Compound  Space group  System  Functional  Remark  First (lowest) phonon-scattering resonance frequency, from phase shifts, whether sharp or broad [THz]
sapphire (Al<sub>2</sub>O<sub>3</sub>)  -  cobalt substituting for aluminum, net charge: -1, number of unpaired electrons: 3  PBEsol (partly with r2SCAN force constants) + T-matrix  not checked against measurements; the defect's scattering is probably a little low; a charged defect's resonance can depend on the cell's size; leaves out scattering by the defect's spin or reorientation  5.2
alpha-Ga<sub>2</sub>O<sub>3</sub>  R-3c  boron substituting for gallium, charge q = 0, with off-site relaxation of B  r2SCAN + T-matrix  not checked against measurements; the change in the bonds probably reaches beyond the atoms calculated  3.4
wurtzite BeO  P6<sub>3</sub>mc  hafnium substituting for beryllium, defect charge of +2  HSE06 (partly with r2SCAN force constants) + T-matrix  not checked against measurements; the defect's scattering is probably a little low; a charged defect's resonance can depend on the cell's size; rough, as a distortion around the defect is nearly unstable  2.5
β-Si<sub>3</sub>N<sub>4</sub>  P6<sub>3</sub>/m  titanium substituting for silicon, charge-neutral  PBEsol (partly with r2SCAN force constants) + T-matrix  not checked against measurements; this method makes the pure crystal's conductivity far too high  5.1
3C-SiC  F-43m  iron at an interstitial site, charge state 0, 2 unpaired spins  PBEsol (partly with r2SCAN force constants) + T-matrix  not checked against measurements; leaves out scattering by the defect's spin or reorientation; from a small supercell, whose images affect the defect strongly; the force constants are rough  5.3
cubic InP  F-43m  boron substituting for indium, charge-neutral  HSE06 (partly with r2SCAN force constants) + T-matrix  not checked against measurements  3.3
wurtzite ZnO  -  bromine substituting for oxygen, defect charge of +1  HSE06 (partly with r2SCAN force constants) + T-matrix  not checked against measurements; the defect's scattering is probably a little low; a charged defect's resonance can depend on the cell's size  2.2
monoclinic HfO<sub>2</sub>  -  hydrogen substituting for oxygen, O site with CN = 3, net defect charge +1 e  r2SCAN + T-matrix  not checked against measurements; the defect's scattering is probably a little low; a charged defect's resonance can depend on the cell's size; the host's anharmonic force constants fit less well than usual  8.2
diamond-cubic Ge  Fd-3m  silicon at an interstitial site, charge-neutral  PBEsol (partly with r2SCAN force constants) + T-matrix  not checked against measurements; from a small supercell, whose images affect the defect strongly; the host's gap nearly or wholly closes in this functional  1.6
cubic diamond (C)  -  lithium at an interstitial site, charge-neutral, 1 unpaired spin  r2SCAN + T-matrix  not checked against measurements; leaves out scattering by the defect's spin or reorientation  17
zinc-blende GaP  F-43m  Cl on P's site, neutral, Cl relaxed off the site  HSE06 (partly with r2SCAN force constants) + T-matrix  not checked against measurements; rough, as an atom is too loosely held to be harmonic  1.5
2H-AlN  -  arsenic substituting for nitrogen, charge-neutral  r2SCAN + T-matrix  not checked against measurements  4.0